DFT results

We ran SCAN+rVV10 on a neutral Ba vacancy in Ba<sub>2</sub>SrIn<sub>2</sub>As<sub>4</sub> [P-1] (pure-element reservoirs, 36-atom supercell) (remark: doubtful: it includes the strain energy of another functional's geometry) and found that its defect formation energy is 4.26 eV.